Computed values

Q: What does r2SCAN+SOC give for the (10-10) surface of In₃La₃Pt₂ [P-62m] (20.2 Å film)?
A: The work function is 2.84 eV.

Q: What does HSE give for Mg₂₆SnTe₂₇ [F-43m]?
A: The calculated widest gap near the Fermi level is 1.832 eV and the calculated gap between filled and empty levels is 1.832 eV.